First-principles data

An H atom (neighbours Zn at 1.71 Å (which has 4 O), In at 1.89 Å (5 O); nearest O at 2.46 and 2.55 Å) at interstitial H (charge -1; as H on metal; nearest metals Zn at 1.7 Å, In at 1.9 Å, Zn at 2.9 Å, In at 2.9 Å and In at 3.4 Å) in amorphous InGaZnO$_4$ with a low mass density of 5.53 g cm⁻³ was studied in LAK on r2SCAN geometries (remark: such values missed their lab check, which had only other elements; a learned potential made the glass; usually not the lowest form at this charge), where its quadrupole coupling C_Q of ²H equals 0.045 MHz and its field-gradient asymmetry η equals 0.72.